MACE-MPA-0 (machine-learned potential) predicts that TiAu3 in Pmmn has a bulk modulus K of 147 GPa.

HSE06 hybrid DFT predicts that Ta₂W₃Mo₂ in #166 has a bulk modulus K of 284 GPa.

DFT (PBEsol) gives RuPtAl₂ in #123 a bulk modulus K of 220 GPa.

HSE06 hybrid DFT predicts that RuAl₂B₂ in #127 has a bulk modulus K of 228 GPa.